| compound | case | theory | remark | energy change on segregation from the lowest-energy site in bulk Ir (negative if energetically favourable) [eV] |
|---|---|---|---|---|
| C diffusing along the Ir(111)/TiN(111) CSL interface (Ti termination) | 16:13 surface unit cells, twist angle 13.9°, in-plane strain in TiN of 0.8% and 0.8% | RPBE | the same calculation in r2SCAN missed its lab check; an idealized interface; metastable, as the host can rebuild around the defect | -2.00 |